DFT results

Compound, System, Functional, Remark, Result
gaseous Ir(C2H4)2Cp, 10 Pa in 100 Pa of N2, unimolecular rate theory on CCSD(T)//PBE0-D3(BJ), the same calculation in ωB97M-V missed its lab check on main-group rates, log10 of an upper bound on the total one-step unimolecular decomposition rate in s⁻¹ at 100 °C -10.0; log10 of an upper bound on the total one-step unimolecular decomposition rate in s⁻¹ at 200 °C -4.0; log10 of an upper bound on the total one-step unimolecular decomposition rate in s⁻¹ at 300 °C -0.1; log10 of an upper bound on the total one-step unimolecular decomposition rate in s⁻¹ at 400 °C 2.7; temperature for an upper-limit total one-step unimolecular decomposition rate of 0.01 s⁻¹ 245 °C
gaseous CH3CH2CH2CH2CH3, 10 Pa in 100 Pa of N2, unimolecular rate theory on CCSD(T)//PBE0-D3(BJ), the same calculation in ωB97M-V missed its lab check on main-group rates; faster routes may be missing, log10 of an upper bound on the total one-step unimolecular decomposition rate in s⁻¹ at 100 °C -30.3; log10 of an upper bound on the total one-step unimolecular decomposition rate in s⁻¹ at 200 °C -19.4; log10 of an upper bound on the total one-step unimolecular decomposition rate in s⁻¹ at 300 °C -12.4; log10 of an upper bound on the total one-step unimolecular decomposition rate in s⁻¹ at 400 °C -7.4; temperature for an upper-limit total one-step unimolecular decomposition rate of 0.01 s⁻¹ 555 °C
gaseous SiI3OCH(CH2N(CH3)2)(CH3), 10 Pa in 100 Pa of N2, unimolecular rate theory on CCSD(T)//PBE0-D3(BJ), the same calculation in ωB97M-V missed its lab check on main-group rates; faster routes may be missing, log10 of an upper bound on the total one-step unimolecular decomposition rate in s⁻¹ at 100 °C -18.1; log10 of an upper bound on the total one-step unimolecular decomposition rate in s⁻¹ at 200 °C -11.0; log10 of an upper bound on the total one-step unimolecular decomposition rate in s⁻¹ at 300 °C -6.2; log10 of an upper bound on the total one-step unimolecular decomposition rate in s⁻¹ at 400 °C -2.7; temperature for an upper-limit total one-step unimolecular decomposition rate of 0.01 s⁻¹ 425 °C
gaseous WOCl2, 10 Pa in 100 Pa of N2, unimolecular rate theory on ωB97M(2)//PBE0-D3(BJ), the same calculation in ωB97M-V missed its lab check on main-group rates; a ground state's spin is unsure, log10 of an upper bound on the total one-step unimolecular decomposition rate in s⁻¹ at 100 °C -48.4; log10 of an upper bound on the total one-step unimolecular decomposition rate in s⁻¹ at 200 °C -35.5; log10 of an upper bound on the total one-step unimolecular decomposition rate in s⁻¹ at 300 °C -27.1; log10 of an upper bound on the total one-step unimolecular decomposition rate in s⁻¹ at 400 °C -21.3
gaseous PF3, 10 Pa in 100 Pa of N2, unimolecular rate theory on r2SCAN-D4//PBE0-D3(BJ), the same calculation in ωB97M-V missed its lab check on main-group rates, log10 of an upper bound on the total one-step unimolecular decomposition rate in s⁻¹ at 100 °C -60.8; log10 of an upper bound on the total one-step unimolecular decomposition rate in s⁻¹ at 200 °C -45.2; log10 of an upper bound on the total one-step unimolecular decomposition rate in s⁻¹ at 300 °C -35.1; log10 of an upper bound on the total one-step unimolecular decomposition rate in s⁻¹ at 400 °C -28.0
gaseous AlBr, 10 Pa in 100 Pa of N2, unimolecular rate theory on CCSD(T)//PBE0-D3(BJ), the same calculation in ωB97M-V missed its lab check on main-group rates, log10 of an upper bound on the total one-step unimolecular decomposition rate in s⁻¹ at 100 °C -53.1; log10 of an upper bound on the total one-step unimolecular decomposition rate in s⁻¹ at 200 °C -40.4; log10 of an upper bound on the total one-step unimolecular decomposition rate in s⁻¹ at 300 °C -32.2; log10 of an upper bound on the total one-step unimolecular decomposition rate in s⁻¹ at 400 °C -26.4
gaseous MoOI3, 10 Pa in 100 Pa of N2, unimolecular rate theory on CCSD(T)//PBE0-D3(BJ), the same calculation in ωB97M-V missed its lab check on main-group rates, log10 of an upper bound on the total one-step unimolecular decomposition rate in s⁻¹ at 100 °C -13.2; log10 of an upper bound on the total one-step unimolecular decomposition rate in s⁻¹ at 200 °C -7.7; log10 of an upper bound on the total one-step unimolecular decomposition rate in s⁻¹ at 300 °C -4.2; log10 of an upper bound on the total one-step unimolecular decomposition rate in s⁻¹ at 400 °C -1.9; temperature for an upper-limit total one-step unimolecular decomposition rate of 0.01 s⁻¹ 395 °C
gaseous CF2CO, 10 Pa in 100 Pa of N2, unimolecular rate theory on ωB97M(2)//PBE0-D3(BJ), the same calculation in ωB97M-V missed its lab check on main-group rates; faster routes may be missing, log10 of an upper bound on the total one-step unimolecular decomposition rate in s⁻¹ at 100 °C 7.0; log10 of an upper bound on the total one-step unimolecular decomposition rate in s⁻¹ at 200 °C 6.9; log10 of an upper bound on the total one-step unimolecular decomposition rate in s⁻¹ at 300 °C 6.9; log10 of an upper bound on the total one-step unimolecular decomposition rate in s⁻¹ at 400 °C 6.8
gaseous CH3NH2, 10 Pa in 100 Pa of N2, unimolecular rate theory on CCSD(T)//PBE0-D3(BJ), the same calculation in ωB97M-V missed its lab check on main-group rates, log10 of an upper bound on the total one-step unimolecular decomposition rate in s⁻¹ at 100 °C -32.3; log10 of an upper bound on the total one-step unimolecular decomposition rate in s⁻¹ at 200 °C -22.4; log10 of an upper bound on the total one-step unimolecular decomposition rate in s⁻¹ at 300 °C -15.9; log10 of an upper bound on the total one-step unimolecular decomposition rate in s⁻¹ at 400 °C -11.5
gaseous Ru(C6H6)(chd), "10 Pa in 100 Pa of N2, chd: 1,3-cyclohexadiene", unimolecular rate theory on PBE0-D3(BJ), the same calculation in ωB97M-V missed its lab check on main-group rates; faster routes may be missing, log10 of an upper bound on the total one-step unimolecular decomposition rate in s⁻¹ at 100 °C -22.9; log10 of an upper bound on the total one-step unimolecular decomposition rate in s⁻¹ at 200 °C -14.0; log10 of an upper bound on the total one-step unimolecular decomposition rate in s⁻¹ at 300 °C -8.3; log10 of an upper bound on the total one-step unimolecular decomposition rate in s⁻¹ at 400 °C -4.3; temperature for an upper-limit total one-step unimolecular decomposition rate of 0.01 s⁻¹ 475 °C
gaseous CoH(PF3)4, 10 Pa in 100 Pa of N2, unimolecular rate theory on ωB97M(2)//PBE0-D3(BJ), the same calculation in ωB97M-V missed its lab check on main-group rates, log10 of an upper bound on the total one-step unimolecular decomposition rate in s⁻¹ at 100 °C -12.8; log10 of an upper bound on the total one-step unimolecular decomposition rate in s⁻¹ at 200 °C -5.7; log10 of an upper bound on the total one-step unimolecular decomposition rate in s⁻¹ at 300 °C -1.1; log10 of an upper bound on the total one-step unimolecular decomposition rate in s⁻¹ at 400 °C 2.1; temperature for an upper-limit total one-step unimolecular decomposition rate of 0.01 s⁻¹ 280 °C
gaseous NH2CH2CH2NH2, 10 Pa in 100 Pa of N2, unimolecular rate theory on CCSD(T)//PBE0-D3(BJ), the same calculation in ωB97M-V missed its lab check on main-group rates, log10 of an upper bound on the total one-step unimolecular decomposition rate in s⁻¹ at 100 °C -25.1; log10 of an upper bound on the total one-step unimolecular decomposition rate in s⁻¹ at 200 °C -15.7; log10 of an upper bound on the total one-step unimolecular decomposition rate in s⁻¹ at 300 °C -9.6; log10 of an upper bound on the total one-step unimolecular decomposition rate in s⁻¹ at 400 °C -5.4; temperature for an upper-limit total one-step unimolecular decomposition rate of 0.01 s⁻¹ 520 °C
gaseous cyclo[CH2CH2CH2CH2CH2CH2], 10 Pa in 100 Pa of N2, unimolecular rate theory on ωB97M(2)//PBE0-D3(BJ), the same calculation in ωB97M-V missed its lab check on main-group rates; faster routes may be missing, log10 of an upper bound on the total one-step unimolecular decomposition rate in s⁻¹ at 100 °C -40.2; log10 of an upper bound on the total one-step unimolecular decomposition rate in s⁻¹ at 200 °C -27.9; log10 of an upper bound on the total one-step unimolecular decomposition rate in s⁻¹ at 300 °C -19.8; log10 of an upper bound on the total one-step unimolecular decomposition rate in s⁻¹ at 400 °C -14.1; temperature for an upper-limit total one-step unimolecular decomposition rate of 0.01 s⁻¹ 800 °C
gaseous vtms, "10 Pa in 100 Pa of N2, vtms: vinyltrimethylsilane, SiC5H12", unimolecular rate theory on PBE0-D3(BJ), the same calculation in ωB97M-V missed its lab check on main-group rates; faster routes may be missing, log10 of an upper bound on the total one-step unimolecular decomposition rate in s⁻¹ at 100 °C -31.8; log10 of an upper bound on the total one-step unimolecular decomposition rate in s⁻¹ at 200 °C -21.1; log10 of an upper bound on the total one-step unimolecular decomposition rate in s⁻¹ at 300 °C -14.1; log10 of an upper bound on the total one-step unimolecular decomposition rate in s⁻¹ at 400 °C -9.2; temperature for an upper-limit total one-step unimolecular decomposition rate of 0.01 s⁻¹ 635 °C
gaseous (CH3)3CNH2, 10 Pa in 100 Pa of N2, unimolecular rate theory on ωB97M-V//PBE0-D3(BJ), this method missed its lab check on main-group rates, log10 of an upper bound on the total one-step unimolecular decomposition rate in s⁻¹ at 100 °C -26.8; log10 of an upper bound on the total one-step unimolecular decomposition rate in s⁻¹ at 200 °C -18.0; log10 of an upper bound on the total one-step unimolecular decomposition rate in s⁻¹ at 300 °C -11.6; log10 of an upper bound on the total one-step unimolecular decomposition rate in s⁻¹ at 400 °C -7.0; temperature for an upper-limit total one-step unimolecular decomposition rate of 0.01 s⁻¹ 555 °C
gaseous CH2CCO, 10 Pa in 100 Pa of N2, unimolecular rate theory on ωB97M-V//PBE0-D3(BJ), this method missed its lab check on main-group rates; faster routes may be missing, log10 of an upper bound on the total one-step unimolecular decomposition rate in s⁻¹ at 100 °C -9.0; log10 of an upper bound on the total one-step unimolecular decomposition rate in s⁻¹ at 200 °C -4.6; log10 of an upper bound on the total one-step unimolecular decomposition rate in s⁻¹ at 300 °C -1.8; log10 of an upper bound on the total one-step unimolecular decomposition rate in s⁻¹ at 400 °C 0.1; temperature for an upper-limit total one-step unimolecular decomposition rate of 0.01 s⁻¹ 290 °C